Q: What does PBEsol give for the band of the N-H stretch of hydrogen-bonded NH2 bonded to Hf and Si (one mode per cell) at the reacting site before the step N-HfCl(NH2)2* + NH3 → N-Hf(NH2)3* + HCl (earlier: HfCl4 binds at N-H and loses Cl as HCl, then NH3 replaces the grafted group's Cl with NH2, releasing HCl (twice)) on β-Si3N4(0001) with 6.0 NH2 and 6.0 NH per nm² (1.5 nm² cell)?
A: The mean internuclear distance r of the bonds taking part in the stretch is 1.056 Å.